DFT results

HSE06 predicts that Hf6NO (P3, no. 143) (remark: doubtful: it includes the strain energy of another functional's geometry) has a formation energy of -1.2 eV per atom.
LDA gives Au2In2Sn (P3m1, no. 156) (remark: doubtful: it includes the strain energy of another functional's geometry) a formation energy of 0.0 eV per atom.
r2SCAN gives Ba2YZrO6 (C2/m, no. 12) a formation energy of -3.3 eV per atom.
r2SCAN gives Hf2CrSi2 (C2/m, no. 12) (ferromagnetically ordered) a formation energy of -0.6 eV per atom.
r2SCAN gives BaSrPt2Si2 (P-6m2) a formation energy of -0.9 eV per atom.
r2SCAN gives PdNiSi (P4/nmm) a formation energy of -0.7 eV per atom.
HSE06 gives Pd2S3 (R-3m, no. 166) (remark: doubtful: it includes the strain energy of another functional's geometry) a formation energy of -0.1 eV per atom.
PBEsol gives Co4Ag (R-3m, no. 166) a formation energy of 0.2 eV per atom.
optB88-vdW predicts that MgSnBi2 (P4/mmm) has a formation energy of 0.0 eV per atom.
rev-vdW-DF2 predicts that FeSi4O4 (Cmmm, no. 65) has a formation energy of -1.1 eV per atom.
HSE06 predicts that SrCa4Ag5 (P4/mmm) has a formation energy of -0.3 eV per atom.
PBEsol gives HgMg2Te3 (Imm2, no. 44) a formation energy of -0.6 eV per atom.